| Compound | Space group | Theory | Remark | Reciprocal of the direction-averaged inverse hole effective mass [m0] |
|---|---|---|---|---|
| Cs2SrRuO6 | Fm-3m | HSEsol | doubtful | 3.890 |